Relaxed structures from a DFT study of Cr on Si's site at the C core of the 90° Shockley partial in SiC (F-43m)

They can include metastable forms and reference structures, such as a clean host or a free molecule. Learned potentials proposed many of the starting structures, and made any amorphous part.

The defect in the dipole's cell (C288CrSi287, net moment 2 μB), relaxed in r2SCAN:
576
Lattice="15.0888 -15.1411 0.0158 16.9147 15.1411 -0.0209 0 0 12.3218" pbc="T T T"
Si 17.458 -12.285 0.011
C 12.054 -10.414 0.01
Si 13.836 -9.778 0.009
C 8.443 -7.88 0.017
C 13.822 -7.883 0.007
Si 15.607 -7.254 0.006
C 15.641 -5.363 0.007
C 20.926 -5.379 0.009
Si 22.7 -4.785 0.038
Si 6.601 -4.694 0.011
Si 17.426 -4.733 0.006
C 22.753 -2.899 0.028
C 27.848 -2.917 0.009
C 6.524 -2.803 0.006
C 17.535 -2.844 0.002
Si 2.875 -2.195 0.011
Si 14.033 -2.197 0.002
C 2.615 -0.308 0.032
C 14.294 -0.314 0.003
Si 0.81 0.322 0.004
Si 6.05 0.361 0.017
C 16.278 2.212 -0.003
C 27.268 2.159 0.006
Si 18.079 2.844 -0.006
Si 29.044 2.83 -0.006
Si 12.824 2.898 -0.001
C 18.153 4.735 0
C 23.549 4.683 0.028
C 12.868 4.764 0.005
Si 25.351 5.332 0.005
Si 14.63 5.378 0.003
Si 19.95 5.356 0.004
C 9.345 7.233 0.003
C 14.637 7.255 0.006
C 19.967 7.254 0.002
Si 11.107 7.85 0.022
Si 16.401 7.888 0
Si 21.756 7.889 0.007
C 16.365 9.775 -0.004
C 21.731 9.79 -0.004
Si 12.836 10.355 0.009
Si 18.129 10.41 -0.007
C 18.031 12.299 -0.015
Si 14.473 12.908 -0.017
Si 10.914 0.5 0.138
Si 23.544 2.757 0.065
C 11.095 9.713 0.056
Si 24.524 -2.324 0.172
C 25.057 -0.5 0.607
Si 8.814 0.504 1.165
C 26.591 -0.494 1.317
C 9.41 -2.732 1.448
C 13.052 -12.935 1.547
C 14.738 -10.405 1.548
C 20.031 -10.367 1.53
Si 16.506 -9.771 1.547
C 11.13 -7.886 1.547
C 16.491 -7.884 1.545
C 21.777 -7.882 1.537
Si 12.929 -7.253 1.548
Si 18.261 -7.25 1.544
C 12.964 -5.352 1.548
C 18.29 -5.368 1.544
C 7.55 -5.296 1.547
Si 20.064 -4.753 1.547
Si 9.367 -4.66 1.508
Si 14.769 -4.729 1.547
C 20.148 -2.867 1.54
C 14.877 -2.836 1.548
Si 11.338 -2.151 1.526
Si 16.694 -2.203 1.54
C 22.171 -0.379 1.489
C 16.935 -0.316 1.526
Si 18.76 0.314 1.498
Si 30.174 0.312 1.512
C 3.26 2.229 1.533
C 13.648 2.22 1.54
C 18.96 2.202 1.528
C 8.449 2.317 1.466
Si 20.794 2.807 1.533
Si 4.982 2.904 1.516
Si 10.201 2.944 1.525
Si 15.425 2.851 1.54
C 15.496 4.737 1.542
C 20.846 4.711 1.542
C 26.243 4.667 1.539
C 10.222 4.791 1.54
Si 6.697 5.402 1.507
Si 11.99 5.379 1.545
Si 17.275 5.369 1.54
C 17.291 7.26 1.541
C 22.667 7.254 1.549
Si 13.75 7.872 1.548
Si 19.072 7.892 1.54
C 19.042 9.788 1.536
Si 15.467 10.395 1.538
Si 20.822 10.432 1.535
C 15.372 12.281 1.525
Si 17.11 12.931 1.524
C 16.887 14.822 1.519
Si 14.814 -12.295 1.55
Si 11.131 -9.803 1.552
Si 23.548 -7.295 1.552
Si 7.545 -7.23 1.559
C 23.544 -5.447 1.57
Si 25.295 -4.839 1.628
C 3.825 -2.812 1.555
Si 21.923 -2.27 1.555
Si 26.967 -2.33 1.555
Si 5.61 -2.144 1.568
C 5.336 -0.257 1.613
C 11.757 -0.3 1.589
Si 3.48 0.344 1.564
Si 13.5 0.328 1.558
Si 26.269 2.728 1.552
Si 22.654 5.33 1.567
C 11.991 7.242 1.558
C 13.72 9.749 1.552
C 25.264 -2.996 1.716
C 24.383 2.108 1.656
Si 23.92 0.233 1.869
C 9.092 -0.277 2.893
Si 8.601 -2.104 3.021
C 29.279 -0.336 3.011
Si 21.339 0.272 3.017
Si 27.402 0.265 2.964
Si 7.578 2.947 3.014
C 7.58 4.801 3.042
C 15.715 -12.926 3.089
Si 17.464 -12.286 3.092
C 12.05 -10.421 3.089
C 17.395 -10.402 3.087
Si 13.834 -9.782 3.087
Si 19.15 -9.76 3.081
C 8.442 -7.883 3.096
C 13.823 -7.887 3.086
C 19.132 -7.887 3.082
Si 15.607 -7.256 3.085
Si 20.896 -7.273 3.08
Si 10.236 -7.23 3.084
C 15.643 -5.365 3.084
C 20.902 -5.415 3.084
C 10.256 -5.302 3.071
Si 22.668 -4.845 3.093
Si 12.079 -4.704 3.087
Si 17.429 -4.734 3.083
Si 6.652 -4.636 3.093
C 22.675 -3.018 3.089
C 27.85 -2.903 3.103
C 12.163 -2.805 3.096
C 17.533 -2.846 3.08
C 6.646 -2.668 3.092
Si 2.867 -2.197 3.089
Si 14.022 -2.19 3.09
Si 19.323 -2.221 3.076
C 2.623 -0.306 3.087
C 14.296 -0.307 3.111
C 19.545 -0.333 3.055
Si 0.823 0.324 3.071
Si 10.865 0.345 3.091
Si 16.103 0.325 3.085
C 11.016 2.235 3.06
C 16.285 2.213 3.078
C 21.657 2.159 3.095
C 27.243 2.164 3.065
C 5.822 2.352 3.068
Si 18.086 2.843 3.073
Si 29.032 2.82 3.061
Si 12.79 2.854 3.076
C 12.848 4.734 3.084
C 18.159 4.737 3.078
C 23.546 4.683 3.128
Si 25.352 5.329 3.086
Si 9.344 5.397 3.074
Si 14.619 5.362 3.082
Si 19.956 5.36 3.082
C 14.631 7.244 3.086
C 9.341 7.25 3.083
C 19.977 7.266 3.08
Si 11.109 7.846 3.103
Si 16.398 7.883 3.081
Si 21.772 7.906 3.085
C 11.094 9.698 3.131
C 16.364 9.77 3.077
C 21.763 9.83 3.076
Si 12.83 10.357 3.095
Si 18.126 10.407 3.074
C 18.027 12.296 3.065
Si 14.466 12.917 3.056
Si 6.013 0.501 3.215
Si 23.532 2.759 3.185
Si 24.357 -2.348 3.268
C 23.844 -0.513 3.731
Si 8.106 0.509 4.25
C 22.303 -0.499 4.402
C 26.734 -0.38 4.548
C 8.439 2.319 4.549
C 13.038 -12.938 4.622
Si 14.808 -12.3 4.628
C 14.734 -10.409 4.628
C 20.03 -10.363 4.63
Si 11.149 -9.78 4.629
Si 16.504 -9.774 4.627
C 11.139 -7.873 4.623
C 16.488 -7.887 4.626
C 21.778 -7.88 4.621
Si 18.258 -7.254 4.622
Si 23.548 -7.284 4.636
Si 7.543 -7.231 4.637
Si 12.935 -7.248 4.625
C 12.97 -5.352 4.621
C 18.284 -5.375 4.622
C 23.545 -5.429 4.637
C 7.549 -5.3 4.633
Si 20.057 -4.765 4.62
Si 9.364 -4.663 4.623
Si 14.772 -4.729 4.623
C 20.134 -2.891 4.619
C 3.807 -2.831 4.623
C 14.883 -2.84 4.623
C 9.402 -2.734 4.619
Si 21.905 -2.325 4.607
Si 26.961 -2.273 4.632
Si 16.695 -2.203 4.619
Si 5.575 -2.145 4.628
C 16.938 -0.317 4.62
Si 3.418 0.335 4.646
Si 13.436 0.34 4.647
Si 18.74 0.318 4.601
Si 30.153 0.31 4.57
C 3.253 2.229 4.622
C 13.636 2.221 4.621
C 18.948 2.207 4.616
Si 15.423 2.847 4.617
Si 20.774 2.822 4.62
Si 26.339 2.808 4.637
Si 4.978 2.91 4.62
Si 10.195 2.898 4.597
C 15.494 4.735 4.622
C 20.839 4.722 4.627
C 26.279 4.712 4.622
C 10.217 4.763 4.607
Si 22.647 5.342 4.649
Si 6.699 5.4 4.593
Si 11.985 5.369 4.626
Si 17.275 5.366 4.619
C 11.989 7.234 4.638
C 17.29 7.256 4.62
C 22.664 7.26 4.63
Si 13.749 7.867 4.627
Si 19.07 7.887 4.62
C 13.721 9.741 4.627
C 19.038 9.781 4.614
Si 15.466 10.396 4.615
Si 20.816 10.422 4.614
C 15.371 12.286 4.602
Si 17.111 12.932 4.602
C 16.889 14.825 4.584
Si 25.303 -4.828 4.684
C 25.279 -2.975 4.74
Si 11.295 -2.154 4.651
C 5.162 -0.283 4.682
C 11.575 -0.27 4.694
C 24.557 2.142 4.741
Si 24.988 0.259 4.954
C 7.825 -0.284 5.96
Si 21.511 0.264 6.045
Si 19.331 -2.217 6.149
Si 8.319 -2.138 6.093
C 19.632 -0.335 6.1
C 29.361 -0.339 6.126
Si 27.568 0.264 6.081
C 21.689 2.161 6.136
C 5.873 2.256 6.144
Si 7.588 2.932 6.101
C 7.579 4.788 6.127
Si 9.346 5.381 6.146
C 18.031 12.299 6.146
Si 14.473 12.908 6.143
C 15.708 -12.926 6.17
Si 17.458 -12.285 6.172
C 12.054 -10.414 6.171
C 17.394 -10.397 6.168
Si 13.836 -9.778 6.17
Si 19.148 -9.742 6.163
C 8.443 -7.88 6.177
C 13.822 -7.883 6.167
C 19.137 -7.868 6.163
Si 15.607 -7.254 6.166
Si 20.906 -7.253 6.161
Si 10.241 -7.24 6.164
C 15.641 -5.363 6.164
C 20.925 -5.379 6.162
C 10.271 -5.327 6.151
Si 22.697 -4.781 6.169
Si 6.601 -4.694 6.172
Si 12.089 -4.715 6.162
Si 17.426 -4.733 6.16
C 22.752 -2.897 6.177
C 27.848 -2.917 6.168
C 6.524 -2.803 6.167
C 12.194 -2.824 6.161
C 17.534 -2.843 6.159
Si 2.875 -2.195 6.172
Si 14.033 -2.197 6.163
C 2.615 -0.308 6.193
C 14.294 -0.314 6.164
Si 0.81 0.322 6.165
Si 16.093 0.324 6.152
Si 6.05 0.361 6.177
C 16.278 2.212 6.159
C 27.268 2.159 6.166
C 11.072 2.345 6.153
Si 18.079 2.844 6.155
Si 23.544 2.757 6.226
Si 29.044 2.83 6.154
Si 12.824 2.898 6.161
C 18.154 4.735 6.162
C 23.549 4.684 6.189
C 12.868 4.764 6.167
Si 25.351 5.332 6.165
Si 14.63 5.378 6.164
Si 19.95 5.356 6.166
C 9.344 7.233 6.153
C 14.637 7.255 6.167
C 19.967 7.254 6.163
Si 11.106 7.85 6.18
Si 16.401 7.888 6.161
Si 21.756 7.889 6.168
C 11.092 9.714 6.204
C 16.365 9.775 6.157
C 21.731 9.79 6.157
Si 12.834 10.355 6.165
Si 18.129 10.41 6.154
Si 24.523 -2.324 6.331
Si 10.914 0.5 6.299
C 25.057 -0.501 6.767
Si 8.814 0.504 7.326
C 26.592 -0.493 7.477
C 9.41 -2.732 7.609
C 22.169 -0.376 7.645
C 8.448 2.318 7.626
C 13.052 -12.935 7.707
Si 14.814 -12.295 7.711
C 14.738 -10.406 7.709
C 20.03 -10.368 7.691
Si 11.131 -9.803 7.713
Si 16.505 -9.771 7.708
C 11.13 -7.886 7.708
C 16.49 -7.885 7.706
C 21.775 -7.885 7.697
Si 12.929 -7.253 7.708
Si 18.26 -7.25 7.704
Si 23.548 -7.303 7.707
Si 7.545 -7.23 7.72
C 23.573 -5.462 7.66
C 12.965 -5.352 7.708
C 18.283 -5.368 7.699
C 7.55 -5.296 7.708
Si 9.367 -4.66 7.669
Si 14.771 -4.729 7.707
Si 20.058 -4.746 7.695
C 20.142 -2.864 7.694
C 3.825 -2.813 7.716
C 14.878 -2.836 7.708
Si 21.916 -2.268 7.701
Si 26.969 -2.328 7.715
Si 11.338 -2.151 7.687
Si 16.695 -2.204 7.7
Si 5.61 -2.144 7.729
C 16.936 -0.317 7.687
Si 3.48 0.343 7.725
Si 13.501 0.328 7.72
Si 18.761 0.312 7.658
Si 30.174 0.312 7.672
C 3.26 2.228 7.694
C 13.648 2.22 7.702
C 18.96 2.2 7.689
Si 26.269 2.728 7.713
Si 20.795 2.806 7.694
Si 4.982 2.903 7.677
Si 10.2 2.945 7.685
Si 15.425 2.85 7.701
C 15.496 4.737 7.703
C 20.846 4.71 7.704
C 26.243 4.667 7.7
C 10.22 4.793 7.699
Si 22.654 5.33 7.728
Si 6.696 5.399 7.667
Si 11.989 5.38 7.706
Si 17.275 5.369 7.702
C 11.989 7.243 7.718
C 17.291 7.26 7.702
C 22.667 7.253 7.71
Si 13.748 7.873 7.708
Si 19.071 7.892 7.702
C 13.717 9.75 7.71
C 19.042 9.788 7.697
Si 15.465 10.396 7.698
Si 20.821 10.431 7.696
C 15.372 12.281 7.685
Si 17.11 12.931 7.684
C 16.887 14.822 7.679
Si 25.303 -4.836 7.784
C 5.336 -0.257 7.774
C 11.757 -0.3 7.75
C 24.383 2.107 7.817
C 25.268 -2.994 7.874
Si 23.919 0.232 8.029
C 9.092 -0.277 9.054
Si 27.403 0.265 9.124
C 15.714 -12.927 9.25
C 12.05 -10.421 9.25
C 17.393 -10.404 9.248
Si 13.834 -9.782 9.248
Si 19.147 -9.765 9.242
C 13.823 -7.887 9.247
C 19.126 -7.894 9.243
Si 15.607 -7.256 9.246
Si 20.893 -7.282 9.24
Si 10.236 -7.23 9.245
C 15.644 -5.366 9.245
C 20.84 -5.429 9.244
C 10.256 -5.302 9.232
Si 12.08 -4.704 9.248
Si 17.43 -4.735 9.244
C 22.668 -2.987 9.242
C 17.534 -2.847 9.241
Si 2.867 -2.198 9.25
Si 19.324 -2.223 9.237
Si 8.601 -2.104 9.182
C 2.623 -0.307 9.248
C 19.546 -0.335 9.217
C 29.279 -0.336 9.172
Si 0.822 0.323 9.231
Si 16.104 0.324 9.246
Si 21.34 0.268 9.179
C 11.015 2.236 9.22
C 16.285 2.212 9.239
C 27.243 2.164 9.226
C 5.822 2.351 9.229
Si 18.087 2.842 9.234
Si 29.032 2.82 9.221
Si 7.578 2.946 9.175
Si 12.79 2.854 9.237
C 12.847 4.735 9.244
C 18.159 4.736 9.239
C 7.58 4.801 9.203
Si 25.352 5.329 9.247
Si 9.344 5.397 9.234
Si 14.619 5.363 9.243
Si 19.957 5.359 9.243
C 14.63 7.245 9.246
C 9.339 7.251 9.243
C 19.977 7.265 9.241
Si 16.397 7.883 9.242
Si 21.772 7.906 9.246
C 16.361 9.77 9.238
C 21.763 9.83 9.236
Si 18.125 10.407 9.235
C 18.026 12.296 9.225
Si 14.467 12.917 9.217
Si 17.463 -12.287 9.253
C 8.442 -7.883 9.257
Cr 22.673 -4.873 9.257
Si 6.652 -4.636 9.254
C 27.85 -2.903 9.264
C 12.164 -2.805 9.257
C 6.646 -2.669 9.253
Si 14.024 -2.191 9.251
C 14.297 -0.307 9.272
Si 10.865 0.346 9.252
C 21.659 2.157 9.257
Si 23.533 2.757 9.346
C 23.546 4.682 9.289
Si 11.108 7.848 9.264
C 11.095 9.7 9.292
Si 12.831 10.358 9.256
Si 24.365 -2.354 9.428
Si 6.013 0.501 9.377
C 23.846 -0.514 9.892
Si 8.106 0.509 10.411
C 22.304 -0.502 10.567
C 26.735 -0.38 10.709
Si 30.153 0.31 10.732
C 8.438 2.319 10.71
C 16.889 14.824 10.745
C 13.038 -12.938 10.783
Si 14.808 -12.301 10.789
C 14.734 -10.41 10.79
C 20.029 -10.365 10.791
Si 11.149 -9.78 10.79
Si 16.503 -9.775 10.788
C 11.14 -7.873 10.784
C 16.487 -7.888 10.787
C 21.778 -7.882 10.782
Si 18.257 -7.255 10.784
Si 23.55 -7.292 10.803
Si 7.544 -7.231 10.798
Si 12.935 -7.248 10.786
C 12.971 -5.352 10.783
C 18.278 -5.375 10.79
C 7.549 -5.3 10.794
Si 20.052 -4.761 10.793
Si 9.364 -4.663 10.784
Si 14.774 -4.73 10.785
C 20.129 -2.89 10.785
C 3.807 -2.831 10.784
C 14.885 -2.841 10.784
C 9.402 -2.735 10.78
Si 21.9 -2.331 10.782
Si 26.963 -2.271 10.795
Si 11.295 -2.154 10.812
Si 16.697 -2.204 10.782
Si 5.575 -2.145 10.789
C 5.162 -0.283 10.843
C 16.939 -0.318 10.781
Si 3.418 0.335 10.807
Si 13.436 0.34 10.808
Si 18.742 0.316 10.763
C 3.253 2.228 10.783
C 13.636 2.221 10.781
C 18.949 2.206 10.777
Si 15.423 2.847 10.778
Si 20.775 2.82 10.781
Si 26.339 2.807 10.798
Si 4.978 2.908 10.781
Si 10.195 2.9 10.759
C 15.493 4.735 10.782
C 20.839 4.721 10.788
C 26.279 4.712 10.783
C 10.216 4.765 10.77
Si 22.647 5.341 10.81
Si 6.698 5.398 10.755
Si 11.984 5.37 10.787
Si 17.275 5.366 10.78
C 11.988 7.236 10.8
C 17.29 7.256 10.781
C 22.664 7.26 10.791
Si 13.748 7.867 10.788
Si 19.07 7.887 10.781
C 13.72 9.742 10.79
C 19.038 9.781 10.775
Si 15.465 10.396 10.777
Si 20.815 10.422 10.775
C 15.371 12.286 10.763
Si 17.111 12.932 10.763
C 23.58 -5.446 10.871
Si 25.316 -4.826 10.854
C 25.282 -2.974 10.904
C 11.575 -0.27 10.855
C 24.557 2.141 10.902
Si 24.99 0.258 11.116
C 7.825 -0.284 12.121
Si 21.512 0.262 12.21
Si 27.568 0.264 12.243
C 15.708 -12.926 12.331
C 17.394 -10.397 12.329
Si 19.148 -9.742 12.324
C 19.137 -7.869 12.324
Si 20.907 -7.253 12.323
Si 10.241 -7.24 12.325
C 10.271 -5.328 12.312
Si 12.089 -4.715 12.323
C 12.194 -2.824 12.322
Si 19.332 -2.218 12.316
Si 8.319 -2.138 12.254
C 19.632 -0.336 12.264
C 29.362 -0.339 12.287
Si 16.093 0.324 12.312
C 21.689 2.16 12.299
C 5.873 2.256 12.305
C 11.072 2.345 12.314
Si 7.588 2.932 12.263
C 7.579 4.788 12.289
Si 9.346 5.381 12.311
